Simulation summary

Formula  System  Functional  Remark  Result
Al(CH3)Cp adsorbed on Al-terminated D023-ZrAl3(110)  -  optB88-vdW//rev-vdW-DF2  the same calculation in rev-vdW-DF2 missed its lab check; some starts fell apart, so it may be short-lived  energy of formation from Al(s), CH<sub>4</sub>(g) and H<sub>2</sub>(g) 5.16 eV
Ni(CH3C(O)CHC(CH2)O)(acac) adsorbed on Al-terminated NiAl(100)  acac: acetylacetonate  RPBE//rev-vdW-DF2  the same calculation in rev-vdW-DF2 missed its lab check; some starts fell apart, so it may be short-lived  energy of formation from Ni(s), CH<sub>4</sub>(g), H<sub>2</sub>O(g) and H<sub>2</sub>(g) 9.02 eV
near-interface O vacancy in HfO<sub>2</sub>/GaN(0001)  1.9 Å into amorphous HfO<sub>2</sub> from interface 2 (N face, (000-1), of GaN), site bonded to 2 Hf, E<sub>F</sub> at the GaN VBM, relative to O<sub>2</sub> molecules  HSE06  one site in one model; a nearby site is lower; a lower state of another sort isn't counted; includes a wider rearrangement of the stack; not converged with the cell's size; a lower structure may be missing; not checked against measurements  formation energy for a defect charge of +2 -1.29 eV
atomic N adsorbed on Al/Sc-terminated Al3Sc(111) precovered with 12.1 N per nm²  1.16 nm² cell  r2SCAN+rVV10//rev-vdW-DF2  the same calculation in rev-vdW-DF2 missed its lab check on clean surfaces; the surface itself rearranges; the layer rearranges into a lower form than its reference; the layer has a lower arrangement that the search missed; may include a further rebuilding of the surface  formation energy with NH<sub>3</sub>(g) and H<sub>2</sub>(g) as reference states -1.76 eV; adsorption energy relative to that on the clean surface (positive = destabilized) -1.52 eV
Ru(CH<sub>3</sub>CH(CH<sub>2</sub>)CH<sub>3</sub>)Cl(CO)<sub>3</sub> adsorbed on the Al/Ru-terminated RuAl(110) surface  -  RPBE//rev-vdW-DF2  the same calculation in rev-vdW-DF2 missed its lab check; a ligand is bound by another atom than usual  formation energy w.r.t. Ru(s) + CH<sub>4</sub>(g) + H<sub>2</sub>O(g) + HCl(g) + H<sub>2</sub>(g) 7.16 eV
CCCH<sub>2</sub>CC(O)O on Ir(100)  -  RPBE//rev-vdW-DF2  the same calculation in rev-vdW-DF2 missed its lab check  formation energy E<sub>f</sub> with respect to gaseous CH<sub>4</sub>, H<sub>2</sub>O and H<sub>2</sub> 7.72 eV
a-Y<sub>2</sub>O<sub>3</sub>/a-SiO<sub>2</sub> interface with a nearby oxygen vacancy  a-SiO<sub>2</sub> side, 1.3 Å from interface 1, local coordination 2 Si + 1 Y, Fermi level at the valence band maximum of a-Y<sub>2</sub>O<sub>3</sub>, O<sub>2</sub> molecule reference  r²SCAN  one site in one model; not checked against measurements  formation energy for a defect charge of 0 5.83 eV
N_O defect near the interface between amorphous Al<sub>2</sub>O<sub>3</sub> and the amorphous InGaZnO<sub>4</sub> beneath it  5.2 Å into the amorphous Al2O3 from interface 2, at a site bonded to 3 Al, Fermi level at the VBM of amorphous InGaZnO4, against N2 molecules and O2 molecules  HISS  one site in one model; a nearby site is lower; a lower state of another sort isn't counted; includes a wider rearrangement of the stack; not converged with the cell's size; an unsure charge correction; not checked against measurements  formation energy for a defect charge of +4 -5.36 eV